We ran HISS on a silver dopant on a magnesium site in rocksalt MgO (net spin 1 μB at charge 0 and 0 μB at charge -1) (remark: this method missed its lab check) and found that its transition level ε(0/−) measured from the VBM is 3.19 eV and its transition level ε(0/−) measured down from the CBM is 4.62 eV.
We ran r2SCAN+rVV10 + spin-orbit coupling on Cr adatom defect on a suspended 1T-HfS$_{2}$ monolayer (remark: such values missed their lab check) and found that its transition level ε(0/−) measured from the VBM is 1.65 eV, its transition level ε(0/−) measured down from the CBM is -0.08 eV and its (0/-1) transition level referenced to vacuum is -4.99 eV.
When a gadolinium dopant on a silicon site in alpha-Si$_{3}$N$_{4}$ in No. 159 (on the 6c site with 4 N neighbours at a mean 1.74 Å) is calculated with HSE06 (remark: the carriers may be the host's own; a charge may not be stable; the host's gap may be too narrow; not checked against measurements; 4f levels left out), the transition level ε(−/3−) measured from the VBM is 5.68 eV and the transition level ε(−/3−) measured down from the CBM is 0.46 eV.
We ran HSE06 on a zinc dopant on an indium site in ordered In$_{0.25}$Al$_{0.75}$P in No. 215 (an ordered alloy) (remark: may be too deep; the host's gap may be too narrow; not checked against measurements) and found that its transition level ε(0/−) measured from the VBM is 0.30 eV and its transition level ε(0/−) measured down from the CBM is 2.11 eV.
We ran DD-RSH-CAM on a potassium dopant on an yttrium site in rhombohedral YOF in No. 166 (remark: the host's gap may be too wide) and found that its transition level ε(+/−) measured from the VBM is 2.73 eV, its transition level ε(+/−) measured down from the CBM is 5.80 eV, its transition level ε(−/2−) measured from the VBM is 3.08 eV and its transition level ε(−/2−) measured down from the CBM is 5.45 eV.
When interstitial Ta in zinc-blende ZnS in F-43m is calculated with DD-RSH-CAM (remark: a lower state may be missing; spin-orbit coupling matters here, and is left out; less sure for a partly filled d or f shell; a charge may not be stable; an unsure finite-size correction; this method missed its lab check), the transition level ε(5+/3+) measured from the VBM is 0.26 eV and the transition level ε(5+/3+) measured down from the CBM is 3.83 eV.
We ran HSE06 on Al on Si's site next to interstitial F in alpha-quartz SiO2 in P3221 (in its lowest form at each charge) (remark: the pair may not be bound; not checked against measurements) and found that its transition level ε(−/2−) measured from the VBM is 3.46 eV, its ∂(ε(-1/-2) − E$_{VBM}$)/∂P is -17 meV/GPa and its d(E$_{C}$ − E$_{T}$)/dp, -1/-2 level is 122 meV/GPa.
When (OH$_{2}$)_Se in free-standing monolayer 2H-WSe$_{2}$ is calculated with rev-vdW-DF2 (remark: such values missed their lab check), the transition level ε(2+/+) measured from the VBM is 0.03 eV, the transition level ε(2+/+) measured down from the CBM is 1.57 eV and the (+2/+1) transition level referenced to vacuum is -5.29 eV.
When manganese in an interstitial position in cubic Y$_{2}$O$_{3}$ in No. 206 is calculated with r2SCAN with HSE06 band edges (remark: a lower state may be missing; less sure for a partly filled d or f shell; the host's gap may be too narrow), the transition level ε(2+/+) measured from the VBM is 3.94 eV, the transition level ε(2+/+) measured down from the CBM is 1.71 eV, the transition level ε(+/0) measured from the VBM is 4.67 eV, the transition level ε(+/0) measured down from the CBM is 0.99 eV, the transition level ε(0/−) measured from the VBM is 4.93 eV and the transition level ε(0/−) measured down from the CBM is 0.73 eV.
We ran HISS on a magnesium dopant on an aluminum site next to an oxygen vacancy defect in corundum (Al$_{2}$O$_{3}$) (net spin 0 μB at charge +1 and 1 μB at charge 0) (remark: this method missed its lab check) and found that its transition level ε(+/0) measured from the VBM is 4.63 eV and its transition level ε(+/0) measured down from the CBM is 4.82 eV.
We ran HSE06 on Ag on Hf's site in HfZrO4 in Cmmm (remark: less sure for a partly filled d or f shell; a charge may not be stable; the host's gap may be too narrow) and found that its transition level ε(+/0) measured from the VBM is 0.75 eV, its transition level ε(+/0) measured down from the CBM is 4.61 eV, its transition level ε(0/−) measured from the VBM is 0.95 eV and its transition level ε(0/−) measured down from the CBM is 4.40 eV.
When W_Se defect in a free-standing 2H-MoSe$_{2}$ monolayer is calculated with r2SCAN+rVV10 + spin-orbit coupling (remark: such values missed their lab check), the transition level ε(0/−) measured from the VBM is 1.13 eV, the transition level ε(0/−) measured down from the CBM is 0.33 eV and the (0/-1) transition level referenced to vacuum is -4.35 eV.
When Pd on Sc's site in ScAl7N8 in Cm (an ordered alloy) is calculated with DD-RSH-CAM (remark: less sure for a partly filled d or f shell; a charge may not be stable; the carriers may be the host's own), the transition level ε(3+/2+) measured from the VBM is 0.17 eV and the transition level ε(3+/2+) measured down from the CBM is 5.84 eV.
When a hafnium dopant on an indium site next to an oxygen interstitial in bixbyite In$_{2}$O$_{3}$ (in its lowest form at each charge) is calculated with DD-r2SCAN (remark: the pair may not be bound; not checked against measurements), the transition level ε(2+/+) measured from the VBM is 0.65 eV, the ∂(ε(+2/+1) − E$_{VBM}$)/∂P is -19 meV/GPa and the d(E$_{C}$ − E$_{T}$)/dp, +2/+1 level is 54 meV/GPa.
We ran HSE06 on argon in an interstitial position in ordered Mg$_{0.25}$Zn$_{0.75}$Se in No. 215 (an ordered alloy) (remark: the carriers may be the host's own; a lower state may be missing; the guest may have taken a host atom's site; the host's gap may be too narrow; this method missed its lab check) and found that its transition level ε(2+/0) measured from the VBM is 0.74 eV and its transition level ε(2+/0) measured down from the CBM is 1.90 eV.
When a boron vacancy defect in hexagonal BN (net spin 1 μB at charge 0 and 2 μB at charge -1) is calculated with DD-r2SCAN (remark: may be a broken-symmetry spin state), the transition level ε(0/−) measured from the VBM is 2.47 eV and the transition level ε(0/−) measured down from the CBM is 4.27 eV.
We ran DD-PBE0 on r2SCAN geometries on a single interstitial In atom in a-Y$_{2}$O$_{3}$ (mean over cells' lowest sites) (remark: not checked against measurements; a learned potential made the glass) and found that its transition level ε(3+/+) measured from the VBM is 3.33 eV and its transition level ε(+/0) measured from the VBM is 4.82 eV.
When carbon in an interstitial position in C-type Sc$_{2}$O$_{3}$ is calculated with DD-RSH-CAM (remark: a lower state may be missing; the host's gap may be too wide; this method missed its lab check), the transition level ε(−/2−) measured from the VBM is 5.49 eV and the transition level ε(−/2−) measured down from the CBM is 1.78 eV.
When a chromium dopant on a silicon site in Si$_{2}$CN$_{4}$ in No. 41 is calculated with r2SCAN with HSE06 band edges (remark: less sure for a partly filled d or f shell; the host's gap may be too narrow; this method missed its lab check), the transition level ε(+/0) measured from the VBM is 1.13 eV, the transition level ε(+/0) measured down from the CBM is 4.64 eV, the transition level ε(0/−) measured from the VBM is 2.97 eV and the transition level ε(0/−) measured down from the CBM is 2.80 eV.
When a copper dopant on a silicon site in zincblende Si$_{0.5}$Ge$_{0.5}$ (an ordered alloy, net spin 1 μB at charge 0 and 0 μB at charge -1) is calculated with DD-r2SCAN (remark: the spin is unsure), the transition level ε(0/−) measured from the VBM is 0.30 eV and the transition level ε(0/−) measured down from the CBM is 0.80 eV.
When a substitutional aluminum atom next to a substitutional sulfur atom in diamond (C) (in its lowest form at each charge) is calculated with r2SCAN, the transition level ε(+/0) measured from the VBM is 3.40 eV, the ∂(ε(+1/0) − E$_{VBM}$)/∂P is 9 meV/GPa and the d(E$_{C}$ − E$_{T}$)/dp, +1/0 level is -4 meV/GPa.
We ran HISS on a sodium dopant on a zinc site next to an oxygen vacancy defect in wurtzite ZnO in No. 186 (net spin 0 μB at charge +1 and 1 μB at charge 0) (remark: one charge is never the lowest (negative U); this method missed its lab check) and found that its transition level ε(+/0) measured from the VBM is 3.01 eV and its transition level ε(+/0) measured down from the CBM is 0.45 eV.
When a nickel dopant on a tin site in rutile SnO$_{2}$ in No. 136 (in its lowest form at each charge) is calculated with HSE06 (remark: the spin is unsure; not checked against measurements), the transition level ε(−/2−) measured from the VBM is 2.03 eV, the ∂(ε(-1/-2) − E$_{VBM}$)/∂P is 36 meV/GPa and the d(E$_{C}$ − E$_{T}$)/dp, -1/-2 level is 19 meV/GPa.
We ran PBEsol on r2SCAN geometries on a single interstitial Co atom in a-SnO$_{2}$ (mean over cells' lowest sites) (remark: not checked against measurements; a learned potential made the glass; an electronic state is unsure) and found that its transition level ε(3+/2+) measured from the VBM is 0.55 eV.
We ran DD-RSH-CAM on interstitial As in rhombohedral Bi2Se3 in R-3m (remark: a lower state may be missing; spin-orbit coupling matters here, and is left out; a charge may not be stable; this method missed its lab check) and found that its transition level ε(3+/−) measured from the VBM is 0.71 eV and its transition level ε(3+/−) measured down from the CBM is 0.04 eV.
When Pd on Al's site in YAG (Y3Al5O12) in Ia-3d (on the 16a site with 6 O neighbours at a mean 1.92 Å) is calculated with r2SCAN with HSE06 band edges (remark: less sure for a partly filled d or f shell; the host's gap may be too narrow), the transition level ε(+/0) measured from the VBM is 3.04 eV, the transition level ε(+/0) measured down from the CBM is 3.21 eV, the transition level ε(0/−) measured from the VBM is 3.55 eV and the transition level ε(0/−) measured down from the CBM is 2.70 eV.
We ran DD-RSH-CAM on a copper dopant on a molybdenum site in 2H-MoS$_{2}$ in No. 194 (remark: less sure for a partly filled d or f shell; this method missed its lab check) and found that its transition level ε(0/−) measured from the VBM is 0.34 eV, its transition level ε(0/−) measured down from the CBM is 1.03 eV, its transition level ε(−/2−) measured from the VBM is 1.00 eV and its transition level ε(−/2−) measured down from the CBM is 0.37 eV.
When a platinum dopant on a gallium site in 3C-GaP (net spin 0 μB at charge -1 and 1 μB at charge -2) is calculated with DD-r2SCAN (remark: the spin is unsure), the transition level ε(−/2−) measured from the VBM is 1.48 eV and the transition level ε(−/2−) measured down from the CBM is 0.87 eV.
We ran DD-r2SCAN on a calcium dopant on an aluminum site next to a zirconium dopant on an aluminum site in wurtzite AlN in No. 186 (in its lowest form at each charge) (remark: not checked against measurements) and found that its transition level ε(0/−) measured from the VBM is 5.62 eV, its ∂(ε(0/-1) − E$_{VBM}$)/∂P is 10 meV/GPa and its d(E$_{C}$ − E$_{T}$)/dp, 0/-1 level is 34 meV/GPa.
We ran HISS on a scandium dopant on a silicon site next to a silicon vacancy defect in 4H-SiC in No. 186 (on the hexagonal site of Si and the quasi-cubic site of Si, net spin 3 μB at charge -2 and 2 μB at charge -3) (remark: the same atoms are lower as another defect; the spin is unsure; the pair isn't bound at some charges; this method missed its lab check) and found that its transition level ε(2−/3−) measured from the VBM is 2.99 eV and its transition level ε(2−/3−) measured down from the CBM is 0.69 eV.
When a gold dopant on a niobium site in zeta-Nb$_{2}$O$_{5}$ is calculated with r2SCAN with HSE06 band edges (remark: spin-orbit coupling matters here, and is left out; less sure for a partly filled d or f shell; a charge may not be stable; the host's gap is unsure), the transition level ε(2−/3−) measured from the VBM is 3.06 eV, the transition level ε(2−/3−) measured down from the CBM is 1.00 eV, the transition level ε(3−/4−) measured from the VBM is 3.23 eV and the transition level ε(3−/4−) measured down from the CBM is 0.83 eV.
We ran DD-RSH-CAM on a carbon dopant on an aluminum site in ordered Ga$_{0.5}$Al$_{0.5}$Sb in No. 115 (an ordered alloy) (remark: spin-orbit coupling matters here, and is left out; this method missed its lab check) and found that its transition level ε(+/0) measured from the VBM is 0.64 eV, its transition level ε(+/0) measured down from the CBM is 0.52 eV, its transition level ε(0/−) measured from the VBM is 0.95 eV and its transition level ε(0/−) measured down from the CBM is 0.21 eV.